## Cu10Sn3 (P63/m), Ag substituting for Cu (site 2 of 4), 1 in 20
HSE results
substitution energy: 0.3 eV

## Pt3Se4Te2 (R3), As replacing Te (As_Te) (site 2 of 2), on 1 of 8 sublattice sites
HSE06+D3(BJ) results
remark: doubtful: it includes the strain energy of another functional's geometry
substitution energy: 0.0 eV

## Fe2La2CSi2 (C2/m)
DFT-LDA results
remark: doubtful: it includes the strain energy of another functional's geometry
formation energy: -0.6 eV/atom

## Sn2GeS2Se4, Bi replacing Sn (Bi_Sn) in a sheet, doped with 16.7% bismuth
HSE results
work function: 6.4 eV

## Co2FeScSb2 (Pmn21), Cu replacing Co (Cu_Co) (next to 1 Fe, 4 Sb and 3 Sc), on 1 of 8 sublattice sites
PET-OMat-S (machine-learned potential) results
substitution energy: 0.3 eV

## RhCoCa3O6 (R-3c)
r2SCAN+rVV10 results
largest spin moment on one atom: 2.863 μB
experiment: ordered moment 3.7 μB (for Co, along c, ordered trigonal prismatic Co site, neutron diffraction)

## Zr6FeAl2 (P-62m), neutral Fe-on-Zr antisite (13-fold site), 27-atom cell
HSE12s results
density of states within about 0.4 eV of the Fermi level: 0.721 states/eV per atom
spin polarisation near the Fermi level: -1.73 %
net spin moment of the cell: 4.907 μB
largest spin moment on one atom: 3.617 μB

## lithium ozonide (LiO3) (Imm2), (010) slab, thickness t = 12.4 Å
HSE results
remark: doubtful: it includes the strain energy of another functional's geometry
surface energy: 0.4 J/m2

## PdZrBa2O6 (Fm-3m), neutral Zr vacancy (V_Zr), simulation box of 40 atoms
revTPSS results
net spin moment of the cell: 4 μB
largest spin moment on one atom: 0.377 μB

## Pt2GdGe2(100) surface (P4/nmm), thickness t = 6.4 Å
PET-OMat-S (machine-learned potential) results
surface energy: 1.6 J/m2

## Co4IrRu2(11-20) surface (R3m), thickness t = 5.2 Å
MACE-MPA-0 (machine-learned potential) results
surface energy: 2.4 J/m2

## Pb2Ti6O (P-3m1), In replacing Pb (In_Pb), on 1 of 6 sublattice sites
TM results
remark: doubtful: it includes the strain energy of another functional's geometry
substitution energy: -0.3 eV